First-principles data

sodium tantalate (Cmcm, #63) was studied in r²SCAN, where its electron occupation of the 5d subshell per tantalum atom equals 2.3, its VBM-referenced center of mass of the occupied Ta 5d partial DOS equals -3.79 eV, its electron occupation of the 2p subshell per oxygen atom equals 5.0 and its VBM-referenced center of mass of the occupied O 2p partial DOS equals -2.33 eV.
Within r²SCAN, Mn12Zr2P7 (P-6, #174) is found to have an electron occupation of the 4d subshell per zirconium atom of 3.2, a normalized first moment of the occupied Zr 4d projected density of states about E_F of -3.04 eV, an electron occupation of the 3d subshell per manganese atom of 5.8, a normalized first moment of the occupied Mn 3d projected density of states about E_F of -2.62 eV, an electron occupation of the 3p subshell per phosphorus atom of 3.9 and a normalized first moment of the occupied P 3p projected density of states about E_F of -5.14 eV.
Ti2Sc2Ge2C (I4/mmm, #139) was studied in r²SCAN, where its electron occupation of the 3d subshell per scandium atom equals 1.8, its normalized first moment of the occupied Sc 3d projected density of states about E_F equals -2.23 eV, its electron occupation of the 3d subshell per titanium atom equals 2.8, its normalized first moment of the occupied Ti 3d projected density of states about E_F equals -2.62 eV, its electron occupation of the 4s subshell per germanium atom equals 1.4 and its normalized first moment of the occupied Ge 4s projected density of states about E_F equals -8.95 eV.
PdGe13Si17P (P1, #1) was studied in r²SCAN, where its electron occupation of the 4d subshell per palladium atom equals 9.2, its normalized first moment of the occupied Pd 4d projected density of states about E_F equals -3.93 eV, its electron occupation of the 4s subshell per germanium atom equals 1.3, its normalized first moment of the occupied Ge 4s projected density of states about E_F equals -9.50 eV, its electron occupation of the 4p subshell per germanium atom equals 2.7 and its normalized first moment of the occupied Ge 4p projected density of states about E_F equals -3.93 eV.